DFT results

## bilayer of α-In2Se3-type In2S3 (fourfold side down) on α-In2Se3-type In2S3 (fourfold side up) midway between AcBbA BcCaB and AcBbA CaAbC stacking, +2% in-plane biaxial strain, sites labeled bottom to top, uppercase for anions and lowercase for cations
LDA results
remark: not checked against measurements; a layer's own planes slip at some shifts, so it may keep its form only by symmetry
E_rel w.r.t. AcBbA BcCaB stacking: 25.13 meV per unit cell
interlayer spacing d (between the facing atomic planes): 2.951 Å